evGW@r²SCAN predicts that ordered Sc0.625In0.375N (space group Pmmm) has a calculated VBM–CBM gap of 1.94 eV.